rev-vdW-DF2 gives the band of the antisymmetric Hf-Cl stretch of Cl bonded to Hf (2 modes per cell) at the reacting site after the step O-H* + HfCl4 → O-HfCl3* + HCl on dried amorphous SiO2, with strained, exposed Si and 1.4 free OH per nm² (1.5 nm² cell) (remark: one small patch, and a learned potential made the glass; the product may have lower forms) an average interatomic distance in the bonds that stretch of 2.320 Å.